| formula | symmetry | functional | bulk modulus B_0 [GPa] |
|---|---|---|---|
| CaTiSeO₆ | P3̄1m | SevenNet-0 (machine-learned potential) | 81 |